Formula; Case; Theory; Remark; Shift in the O K-edge absorption threshold with respect to the same atom without the defect [eV]; O K-edge XAS centroid shift vs. the same atom in the defect-free structure [eV]
amorphous mixed oxide of indium, gallium and zinc in the atomic proportions 3:2:1; "O atom (neighbours Ga at 1.81 Å (which has 4 O), Zn at 1.94 Å (3 O), In at 2.09 Å (5 O); 2.86 Å from the defect) at an O vacancy (charge 0; the missing O was bonded to 1 Ga and 3 Zn; nearest metals Zn at 1.6 Å, Ga at 1.7 Å, Zn at 2.3 Å, Zn at 2.5 Å and In at 3.2 Å)"; r²SCAN with a full core hole; "such values missed their lab check; a learned potential made the glass"; 0.30; -0.04